Computed values

* trigonal YCu$_{3}$P$_{2}$ (P$\bar{3}$m1), Zn$_{\mathrm{Cu}}$ center (7-fold site), x_Zn = 16.7%: LDA density of states within about 0.4 eV of the Fermi level 0.231 states/eV per atom
* chalcopyrite ZnGeN$_{2}$, (110) surface, film thickness 6.4 Å: MACE-MPA-0 (machine-learned potential) surface energy 1.62 J/m2
* rhombohedral Ba$_{2}$BiSbO$_{6}$ (R$\bar{3}$), Zn$_{\mathrm{Bi}}$ center, 1 out of 4: r2SCAN (remark: doubtful) net spin moment of the cell 0.407 μB, largest spin moment on one atom 0.025 μB
* trigonal KAsSeO$_{6}$ (P312), (11$\bar{2}$0) surface, film thickness 9.7 Å: PBEsol surface energy 0.54 J/m2